Computed values

Within GGA-PBE, a neutral Zr vacancy in HfZrCN in Pmn21 (32-atom cell, from the pure elements) is found to have a formation energy of 5.90 eV.
H incorporated on the O sublattice in alpha-quartz silica (1 out of 18) was studied in r²SCAN, where its net spin moment of the cell equals 1 μB and its largest spin moment on one atom equals 0.101 μB.
ordered Hf0.5Zr0.5SnS4 in C222 was studied in PET-OMat-S (machine-learned potential), where its formation energy equals -0.80 eV/atom.
The (110) surface plane of InN (indium nitride) in F-43m (slab thickness = 7.1 Å) was studied in LDA (remark: doubtful: it includes the strain energy of another functional's geometry), where its surface energy equals 1.59 J/m2.
Within LDA, PbZnO2 in P4mm (remark: doubtful: it relaxed to a cell whose proportions differ from the given one's by over 8%) is found to have a mean electron effective mass of 0.58 m_e.
LuH3O3 in P6_3 was studied in WC, where its computed widest gap near the Fermi level equals 3.876 eV and its computed gap between filled and empty levels equals 3.876 eV.
The (110) surface of beta-brass (CuZn) in Pm-3m (12.5 Å film) was studied in GGA-PBE (remark: doubtful), where its density of states within about 0.2 eV of the Fermi level equals 0.331 states/eV per atom.
Within GGA-PBEsol, Ru2Al3(001) surface in I4/mmm (slab thickness = 7.2 Å) (remark: doubtful) is found to have a density of states within about 0.2 eV of the Fermi level of 0.226 states/eV per atom.
Within PET-OMat-S (machine-learned potential), Cd2Zn5STe6 in R3m is found to have a formation energy of -0.46 eV/atom.
Within GGA-PBE, ordered Cd0.75Zn0.25Se0.75S0.25 in Pm is found to have a formation energy of -0.65 eV/atom.
Within PET-OMAD-S (machine-learned potential), La6In8GaGe in I4/m is found to have a volume of 27.5 Å³/atom.
Within GGA-PBEsol, the (100) surface of GeSiN2O in P21 (4.8 Å film) is found to have a mean distance to the nearest neighbour of 1.657 Å, a distance between the film's outermost nuclei of 3.264 Å and a shortest distance between two atoms of 1.601 Å.